First-principles data

compound; system; functional; remark; log10 of the forward rate per vacant site (s⁻¹) from the gas at a reactant partial pressure of 1 Torr and 250 °C; log10 of the forward rate per vacant site (s⁻¹) from the gas at a reactant partial pressure of 1 Torr and 600 °C; common logarithm of the rate coefficient in s⁻¹ for crossing the barrier from the adsorbed state at 25 °C; common logarithm of the rate coefficient in s⁻¹ for crossing the barrier from the adsorbed state at 250 °C; common logarithm of the rate coefficient in s⁻¹ for crossing the barrier from the adsorbed state at 600 °C
α-quartz SiO2(10-10) with 7.6 vicinal silanols per nm²; "etch step (*O)Si(OH)3 + H2O(g) → *OH + Si(OH)4(g) (H2O breaking the last Si-O back bond, with a neighbouring group of the surface as the proton's relay; once the site has reacted with 2 H2O), 1.31 nm² cell"; transition-state theory on r²SCAN+rVV10; this method missed its lab check on barriers; -9.4; -5.2; -18.7; -5.3; 1.7